Simulation summary

Compound; Symmetry; Theory; Electron effective mass m* [mₑ]
Zn₃GaAlN₄; Cc, No. 9; GGA-PBEsol; 0.23